According to HISS, the (10-10) facet of trigonal Ga3As2Sb [#157] (18.5 Å film) has a CBM depth below vacuum of 3.8 eV.